Calculated properties

CaLaCuGa [F-43m] / HSE12s / calculated band-gap energy 0.0 eV
Ti$_{6}$Ir$_{7}$Al$_{16}$ [Fm-3m], neutral O interstitial (O$_\text{i}$), 29-atom supercell / r²SCAN-L (remark: doubtful) / electronic density of states near the Fermi level (within about 0.4 eV) 0.475 states/eV per atom
RbGdO$_{2}$(11-20) slab [R-3m], t$_{film}$ = 7.0 Å / DFT (LDA) (remark: doubtful: it includes the strain energy of another functional's geometry) / surface energy γ 1.0 J/m2
triclinic I10 La6 Os1 [P1̄], neutral native Os interstitial, 34-atom cell / N12-SX (remark: doubtful: a hybrid seldom loses a moment, so this one has probably kept a false state from its start) / calculated widest gap in the density of states around E$_{F}$ 0.634 eV / calculated gap between the highest occupied and lowest unoccupied levels 0.634 eV / net magnetic moment of the simulation cell (spin only) 0.000 Bohr magnetons / largest single-site spin moment (m$_{max}$) 0.083 Bohr magnetons
WCr(001) slab [P4/nmm], t$_{film}$ = 12.0 Å / r²SCAN+rVV10 / electronic density of states near the Fermi level (within about 0.2 eV) 0.985 states/eV per atom
1T-hafnium ditelluride [P-3m1], Na-on-Hf substitution (NaHf), on 1 of 9 sublattice sites / HSE06+D3(BJ) / electronic density of states near the Fermi level (within about 0.4 eV) 0.259 states/eV per atom
Mg$_{2}$CoAl$_{3}$ [P6$_{3}$/mmc], neutral Al vacancy defect (VAl), 36-atom supercell / r²SCAN+rVV10 / electronic density of states near the Fermi level (within about 0.4 eV) 0.484 states/eV per atom
Sr2NiCuP2 [P-6m2], (11-20) surface, 4.0 Å film / AM05 (remark: doubtful: it includes the strain energy of another functional's geometry) / surface energy γ 1.1 J/m2